Simulation summary

the reaction TiCl4(g) + 5/2 SiHCl3(g) + 3/2 H2(g) → TiSi(s) + 3/2 SiCl4(g) + 11/2 HCl(g) / ωB97M(2) with measured sublimation enthalpies and rev-vdW-DF2's formation energy of the solid (remark: the same calculation in ωB97M-V missed its lab check) / ΔH(298 K) of reaction: 3.63 eV
dried amorphous SiO2, with strained, exposed Si and 1.4 free OH per nm², surface Si atom (bonded to 3 O, and to I of the adsorbate; 1.6 Å below the adsorbate-free surface's top heavy atom) beside reacted HfI4 (inserted into a surface Si-O bond), coverage 0.69 per nm² / PBEsol ΔSCF on r2SCAN+rVV10 geometries (remark: its lab check passed, but had no case like this; one small patch, and a learned potential made the glass; the surface is metastable, as it has a lower form; other products may be lower) / Si 2p3/2 core-electron binding energy (CEBE) from the adsorbate-free substrate's vacuum level on a scale anchored to one measured line: 108.90 eV / binding energy offset of the silicon 2p3/2 photoemission peak from the substrate's own peak: 0.33 eV
Gd,Ti-codoped polar orthorhombic (Pca2_1) HfO2 with Gd on 6.25% and Ti on 3.12% of the cation sites and compensating vacancies on 1.56% of the O sites, zero stress, single Hf29Gd2TiO63 SQS, lowest-energy unconstrained switching path found, 32 f.u. reversed / r2SCAN+rVV10 (remark: 4f levels left out) / volume per cation site at the transition state: 33.39 Å^3 / calculated band gap (at the transition state): 3.57 eV
amorphous In-Ga-Zn-O (In:Ga:Zn = 1:2:1), In atom (neighbours O at 2.03, 2.06, 2.08 and 2.12 Å; nearest metal Zn at 3.11 Å; 2.55 Å from the defect) at an O vacancy (charge +1; the missing O was bonded to 1 In, 1 Ga and 1 Zn; nearest metals Ga at 1.9 Å, Zn at 2.3 Å, In at 2.5 Å, Ga at 3.2 Å and Zn at 3.2 Å) / HSE06 on r2SCAN geometries (remark: a learned potential made the glass; this form is never the stable one in HSE06) / s contribution to the local spin moment in the PAW sphere: 0.008 electrons / spin-up minus spin-down p occupancy of the atom's PAW sphere: 0.003 electrons / l = 2 spin population in the atom's PAW augmentation sphere: 0.002 electrons
reaction WH2Cp2* → WHCp2* + H* on W(110) / RPBE//rev-vdW-DF2 (remark: this method puts whole depositions too far uphill) / ΔEr (each adsorbed species calculated separately): -0.23 eV
amorphous-phase SrTiO3, reaction Sr-O + H2O → Sr-OH + H-O of one molecule with one Sr-O bond, at a representative 2.59 Å Sr–O bond, with the attacked Sr coordinated by 7 O, and the leaving O by 1 Ti and 3 Sr at 89°, 97° and 110° to that bond / PBE0-D3(BJ) on r2SCAN+rVV10 geometries (remark: the same calculation in r2SCAN+rVV10 missed its lab check on reaction energies; a learned potential made the glass; other bonds change too; the search is unsure in glasses with a metal; the attacked bond doesn't fully break) / overall reaction energy from the free gas molecule and guest-free glass to the product (negative if downhill): 0.09 eV
initially bare Ni(111), after adsorbing 19.2 S per nm², 0.62 nm² cell / r2SCAN+rVV10 (remark: a rebuilt layer, which a real surface needn't reach; from a provisional projection; its electronic state is in doubt) / average ICOHP of the intact Ni–Ni back bonds before surface modification, for a lifted surface Ni that binds 3 added S: -1.15 eV / post-modification mean ICOHP of intact back-bonds to Ni, for lifted surface Ni bonded to 3 added S: -0.64 eV
amorphous InGaZnO4 with one O atom replaced by N, O site originally coordinated by Ga (1.91 Å) and three In (2.14, 2.26 and 2.33 Å) / HSE06 (relaxed in HSE06) (remark: a learned potential made the glass; not checked against measurements, and a related check on crystals missed; the RPA puts such levels lower in energy; one site in one model) / charge-state transition level (+1/-1) under the CBM: 1.17 eV